SrRuPF (No. 129), (100) slab, 10.0 Å slab; GGA-PBEsol; N(E) within ~0.2 eV of EF 0.293 states/eV per atom
TiTe2 (No. 186), 2D form, 4-layer stack; rVV10; N(E) within ~0.2 eV of EF 0.519 states/eV per atom